Calculated properties

formula, symmetry, case, functional, remark, result
amorphous ternary oxide containing indium and gallium in a mole ratio of 2 to 1, -, "O atom (bonded to 3 In and 1 Ga; 2.59 Å from the defect) (the higher in coupling of 2 such) at an O vacancy holding two H (charge 0; as two H on metals; the missing O was bonded to 1 In and 2 Ga; nearest metals Ga at 1.9 Å, Ga at 2.0 Å, In at 2.5 Å, In at 3.1 Å and In at 3.3 Å)", LAK on r2SCAN geometries, such values missed their lab check; a learned potential made the glass, ¹⁷O quadrupolar coupling constant C_Q 1.42 MHz
"bare tetragonal SrTiO3(001), TiO2-ended", -, "ordered monolayer of the carboxylic acid C11H5F17O2 (R-COOH → RCOO* + H*, R = 1H,1H,2H,2H-perfluorodecyl, H* on a surface anion), 1.65 molecules per nm², 1 per cell", optB88-vdW on rev-vdW-DF2 geometries, this kind of calculation missed its lab check; such changes were mostly too negative, "work function change upon coating (vacuum level shift, no band bending) -0.67 eV"
V_Ga near the interface of HfO2 with the (110) face of GaAs, -, "d = 5.0 Å from interface 2 into GaAs, bottom (110) face of GaAs facing HfO2, 4-fold As coordination", DFT (r2SCAN), one site in one model; one charge is only metastable; the defect moves or rebonds away from this site; a broken-symmetry spin state; the same calculation in HSE06 missed its lab check, 0/-1 trap level above the GaAs valence band edge -0.10 eV
cubic Y2O3, Ia-3, "Si on Y's site, on the Y site with 6 O neighbours at a mean 2.28 Å, net spin 0 μB at charge -1 and 1 μB at charge -2, in a metastable form at charge -2", DFT (r2SCAN), it has rearranged away from the named sites; one charge would lose its carrier to a band; the host itself traps this carrier about as well; this method missed its lab check, (-1/-2) double acceptor level above the valence band 4.81 eV; (-1/-2) double acceptor level below the conduction band -0.14 eV
α-cristobalite SiO2(101) with 4.9 single silanols per nm² after addition of 1.2 HCl per nm², -, "recoil ejection of Cl from the surface, kick along the outward normal to the Cl atom, which has no covalent bonds to the surface and is outermost, 1.63 nm² cell at 0 K", DFT (r2SCAN), -, Bader charge on the kicked Cl atom before the kick -0.71 e
Ti diffusion in bulk Mo, -, -, RPBE, the same calculation in r2SCAN missed its lab check, Ti_Mo–V_Mo pair migration barrier 1.32 eV
GaAs, -, "defect pair of an arsenic-on-gallium antisite defect and a gallium-on-arsenic antisite defect (As_Ga–Ga_As), charge +1, spin 1/2, about Cs symmetry, nucleus: Ga with 4 As at 2.45 to 2.47 Å, 6.17 Å from the atom with the most spin, mean of 2 alike", r2SCAN on HSE06 geometries, probably depends on the cell's size; sensitive to the k-mesh; the isotropic part lacks core polarization; in a test radical the isotropic part was over 25% off the all-electron value, ⁶⁹Ga isotropic hyperfine coupling 14.7 MHz; ⁶⁹Ga anisotropic hyperfine parameter b (A∥ = a + 2b) 6.62 MHz
4H-SiC, -, "defect pair of magnesium replacing silicon and sulfur replacing carbon (Mg_Si–S_C), 4H polytype, charge +1, spin 1/2, on the quasi-cubic site of C and the quasi-cubic site of Si, about C1 symmetry, nucleus: S with 3 Si at 2.16 to 2.17 Å and 1 Mg at 2.36 Å, part of the defect, 3.29 Å from the atom with the most spin", hybrid DFT (HSE06), the isotropic part lacks core polarization, ³³S HFC tensor principal component (smallest in magnitude) -2.46 MHz; ³³S HFC tensor principal component (intermediate in magnitude) -4.11 MHz; largest-magnitude principal component of A(³³S) -4.31 MHz
cyclo[C(CH3)(NCH3)N(CH3)SiH]* + * → cyclo[C(CH3)(NCH3)N(CH3)Si]* + H* over Ni(111), -, -, r2SCAN+rVV10//rev-vdW-DF2, the same calculation in rev-vdW-DF2 missed its lab check; no saddle was found on the path; the top lies below the separated reactants or products, "barrier along the proposed path, relative to the adsorbed reactant -0.01 eV"
SiCl2I_ads → SiClI_ads + Cl_ads on silicon-terminated Mo5Si3(110), -, -, RPBE//rev-vdW-DF2, not checked against measurements, ΔE_rxn (species adsorbed separately) -1.27 eV
"amorphous multicomponent oxide with In, Ga and Zn cations in a mole ratio of 4:1:1", -, "O atom (bonded to 3 In; 3.65 Å from the defect) at an O vacancy (charge +2; the missing O was bonded to 4 In; nearest metals In at 2.0 Å, In at 2.6 Å, In at 2.6 Å, In at 2.7 Å and In at 3.6 Å)", HSE06 on r2SCAN geometries, such values missed their lab check; a learned potential made the glass; includes a lasting rearrangement of the glass, ¹⁷O quadrupolar coupling constant C_Q 4.46 MHz
exchange reaction RhCl(PF3)2(g) + SiH2I2(g) → RhI(PF3)2(g) + SiH2ClI(g), -, -, ωB97X-D3(BJ), -, r(Rh–I) for the bond formed in the first product 2.54 angstrom; Mayer bond order of the new Rh-I bond in the first product 0.95; Hirshfeld stockholder charge on the first product's rhodium atom 0.08 e; r(Si–Cl) for the bond formed in the second product 2.04 angstrom; Mayer bond order between the newly bonded Si and Cl atoms in the second product 1.18; Si Hirshfeld charge (product 2) 0.30 e
amorphous SiO2 with one OH group per six Si atoms (Si36O75H6 model), -, "reaction Si-O + HBr → Si-Br + H-O of one molecule with one Si-O bond, encounter complex at a reactive Si–O bond of 1.61 Å, one chosen for a low product, attacked Si bound to 4 O, leaving O bound to 2 Si, angle 141° to the bond", r2SCAN+rVV10, the glass is a bond-switching model, Bader atomic charge Q of the attacked silicon centre 3.27 e; atoms-in-molecules (AIM) net charge of the leaving oxygen -1.64 e; Bader charge of the bromine from the molecule -0.10 e; Bader charge of the transferred hydrogen 0.13 e
C2H2* dissociation to CHC* + H* at the (100) surface of rhodium, -, -, harmonic transition-state theory on optB88-vdW//rev-vdW-DF2, the same calculation in rev-vdW-DF2 missed its lab check on barriers, "log10 k_fwd (s⁻¹) at 200 °C 5.5; log10 k_fwd (s⁻¹) at 300 °C 6.9; log10 k_fwd (s⁻¹) at 400 °C 7.9; log10(k_rev/s⁻¹) at 300 °C, per site at unit coverages 6.7; log10 of the reaction probability per incident gas molecule at 300 °C 0.0"
(110)-oriented silicon in which every top surface atom carries one H atom, -, "etch step F2(g) → F (on the site's neighbour Si) + F (on the site's own Si), with the surface's Si-Si parted (the first reaction of F2 near the Si-Si back bond of (*Si)(*SiH)SiF2; once the site has reacted with 1 HF), in-plane cell area of 1.25 nm²", r2SCAN+rVV10, the saddle may be that of another motion, "Δμz per cell (TS − initial surface, z pointing out of the surface) -0.01 e Å; net charge on the reacting Si atom at the transition state from Hirshfeld population analysis 0.29 e"
CuAu-I Ga0.5Al0.5As, -, "cerium replacing gallium (Ce_Ga), chemically ordered alloy", r2SCAN with HSE06 band edges, less sure for a partly filled d or f shell; not checked against measurements, (+1/0) donor level above the valence band 0.14 eV; (+1/0) donor level below the conduction band 1.70 eV
bare Ag(111) surface, -, "ordered monolayer of the phosphonic acid C8H19O3P (R-PO(OH)2 → RPO3* + H2, R = octyl), molecules packed at 4.63 per nm², 1 to a cell", optB88-vdW on rev-vdW-DF2 geometries, not checked against measurements; noisy by about 0.05 eV, work function of the surface without the monolayer 4.80 eV
"amorphous multicomponent oxide with In, Ga and Zn cations in a mole ratio of 2:3:1", -, "In atom (bonded to 5 O; to 6 O without the defect; 2.31 Å from the defect) at an O vacancy (charge +2; the missing O was bonded to 2 In, 1 Ga and 1 Zn; nearest metals In at 2.1 Å, Ga at 2.2 Å, In at 2.3 Å, Zn at 2.6 Å and In at 3.2 Å)", HSE06 on r2SCAN geometries, "such values missed their lab check, which had only other elements; a learned potential made the glass", ¹¹⁵In quadrupole coupling C_Q (eQV_zz/h) -155 MHz
K atom occupying an Mo site in amorphous Mo2C, -, averaged over the different sites, PBEsol on r2SCAN geometries, not checked against measurements; a learned potential made the glass, E_sub with μ_K and μ_Mo set to the bulk elements 5.19 eV
the reaction IrCl(CO)3* → Ir(CO)3* + Cl* on Si-terminated IrSi(011) (axes b < a < c) precovered with 3.8 N(CH3)2 per nm², -, 1.57 nm² cell, rev-vdW-DF2, this method missed its lab check on clean surfaces' barriers; any barrier to entering the layer is left out, "Ea,app (from the gas-phase reactant) -2.25 eV"
CoSi2(111) (Si-terminated)/Ru(0001) CSL interface with Ti in place of Co, -, "most stable site, one solute atom per 0.86 nm², matched at 7:13 surface cells, rotated by 5.2°, Ru strained by 2% and 2%", DFT (r2SCAN), "an idealized interface, with no sites tried inside the Ru", smallest Ti-Si spacing around the Ti solute 2.57 angstrom; smallest Ti-Ru spacing around the Ti solute 2.61 angstrom; Bader charge of the titanium solute 1.37 e; atomic volume of the Ti solute (Voronoi) 15.5 Å3
non-crystalline HfO2 layer over a non-crystalline InGa3Zn2O8 underlayer, -, "O atom (bonded to 1 Sn at 1.92 Å, 1 Ga at 1.92 Å and 1 In at 2.07 Å; bonded to the added Sn; 2.3 Å into the amorphous InGa3Zn2O8 from the interface) at Sn on Ga's site with added H (charge +2; 2.3 Å into the amorphous InGa3Zn2O8 from the interface) in a stack", r2SCAN ΔSCF on HSE06 geometries, atoms' shifts narrowly missed their lab check; one small model of the interface; includes a wider rearrangement of the stack; atoms move off their sites, "ΔBE (O 1s, same atom, with defect minus without) 0.42 eV"
Ni(tmeda)Cl2* + Al(CH3)2Cl* → Ni(tmeda)Cl* + Al(CH3)2Cl2* over Al-terminated Ni2Al3(10-11), -, tmeda: tetramethylethylenediamine, harmonic transition-state theory on r2SCAN+rVV10//rev-vdW-DF2, "the same calculation in rev-vdW-DF2 missed its lab check on barriers; only an estimate, as no saddle converged; further bonds break past the saddle", "log10 of the forward reaction rate per site in s⁻¹ at unit coverages and 200 °C 8.2; log10 of the forward reaction rate per site in s⁻¹ at unit coverages and 300 °C 8.9; log10 of the forward reaction rate per site in s⁻¹ at unit coverages and 400 °C 9.5; log10(k_rev/s⁻¹) at 300 °C, per site at unit coverages 5.4"
gaseous Si(NMe2)(OMe)2, -, name: (dimethylamido)dimethoxosilicon, G0W0@ωB97X-D3(BJ)//ωB97X-D3(BJ), not checked against measurements, "electron binding energy of occupied level 7, numbered downward from the highest with degenerate levels taken together 12.0 eV; electron binding energy of occupied level 8, numbered downward from the highest with degenerate levels taken together 12.2 eV; electron binding energy of occupied level 9, numbered downward from the highest with degenerate levels taken together 13.1 eV; electron binding energy of occupied level 10, numbered downward from the highest with degenerate levels taken together 13.2 eV; electron binding energy of occupied level 11, numbered downward from the highest with degenerate levels taken together 13.9 eV; electron binding energy of occupied level 12, numbered downward from the highest with degenerate levels taken together 14.9 eV"